DFT results

Calculations on a neutral H interstitial in SnSi4C5 (R3m, no. 160) (30-atom host supercell) with HSEsol (remark: doubtful) yield a net spin magnetisation per cell of 0.500 Bohr magnetons and a largest on-site spin moment of 0.028 Bohr magnetons.

Calculations on C substituting for N (site 1 of 2) in β-Sn3N4 (P63/m) (6.25% C) with LDA yield a net spin magnetisation per cell of 0.955 Bohr magnetons and a largest on-site spin moment of 0.582 Bohr magnetons.

With PBEsol, we obtain for As incorporated on the Se sublattice (next to 1 Hg and 3 Mg) in HgMg3S2Se2 (P3m1, no. 156) (doped with 12.5% arsenic) (remark: doubtful: the moment doesn't fit the electron count, so bands are partly filled on this k-mesh) a net spin magnetisation per cell of 0.778 Bohr magnetons and a largest on-site spin moment of 0.213 Bohr magnetons.

With PBE, we obtain for a neutral Al antisite on the P site (next to 1 Ga and 3 In) in In4GaAlP6 (Pm, no. 6) (24-atom host supercell) (remark: doubtful) a net spin magnetisation per cell of 0.220 Bohr magnetons and a largest on-site spin moment of 0.022 Bohr magnetons.

Calculations on the neutral Si vacancy in SiO2 (I4/mcm, no. 140) (24-atom host supercell) with r2SCAN+rVV10 yield a net spin magnetisation per cell of 4 Bohr magnetons and a largest on-site spin moment of 0.796 Bohr magnetons.

With HSE06+D3(BJ)-ATM, we obtain for F incorporated on the O sublattice in tetragonal rutile VO2 (doped with 25% fluorine) a net spin magnetisation per cell of 3 Bohr magnetons and a largest on-site spin moment of 1.408 Bohr magnetons.

Calculations on Sb incorporated on the Si sublattice in HfSiO4 (Cmmm, no. 65) (1-in-4 replacement) with PBE (remark: doubtful) yield a net spin magnetisation per cell of 0.233 Bohr magnetons and a largest on-site spin moment of 0.057 Bohr magnetons.

Calculations on Pb incorporated on the Pt sublattice in Fe6PtPd (P4/mmm, no. 123) (1-in-4 replacement) with PBE (remark: doubtful) yield a net spin magnetisation per cell of 65.72 Bohr magnetons.

With PBEsol+U, we obtain for N incorporated on the O sublattice (site 2 of 2) in orthorhombic LaCrO3 (doped with 8.33% nitrogen) (remark: not the ground state) a net spin magnetisation per cell of 11 Bohr magnetons and a largest on-site spin moment of 2.805 Bohr magnetons.

With LDA, we obtain for a neutral As self-interstitial in Al4SbPAs2 (Pm, no. 6) (32-atom host supercell) (remark: doubtful) a net spin magnetisation per cell of 0.078 Bohr magnetons and a largest on-site spin moment of 0.007 Bohr magnetons.

With PBE, we obtain for Br incorporated on the S sublattice in W2SSe3 (P3m1, no. 156) (1-in-4 replacement) (remark: doubtful) a net spin magnetisation per cell of 0.048 Bohr magnetons and a largest on-site spin moment of 0.014 Bohr magnetons.

Calculations on the neutral Ga vacancy in InGaS2 (Pmn2_1, no. 31) (32-atom host supercell) with PBE (remark: doubtful) yield a net spin magnetisation per cell of 0.000 Bohr magnetons and a largest on-site spin moment of 0.000 Bohr magnetons.

Calculations on Pb incorporated on the In sublattice (site 6 of 8) in In8Te2Se3S3 (P3m1, no. 156) (doped with 12.5% lead) with r2SCAN+rVV10 yield a net spin magnetisation per cell of 0.959 Bohr magnetons and a largest on-site spin moment of 0.200 Bohr magnetons.

With PBE, we obtain for N incorporated on the C sublattice (site 4 of 5) in SiC (P3m1, no. 156) (1-in-20 replacement) (remark: doubtful) a net spin magnetisation per cell of 0.110 Bohr magnetons and a largest on-site spin moment of 0.004 Bohr magnetons.

Calculations on the neutral Li vacancy in Li2FeCl4 (Cmmm, no. 65) (28-atom host supercell) with PBEsol yield a net spin magnetisation per cell of 17 Bohr magnetons and a largest on-site spin moment of 3.529 Bohr magnetons.

With PBE, we obtain for the neutral Al vacancy (5-fold site) in YAl3O6 (C2/m, no. 12) (30-atom host supercell) (remark: doubtful) a net spin magnetisation per cell of 0.060 Bohr magnetons and a largest on-site spin moment of 0.037 Bohr magnetons.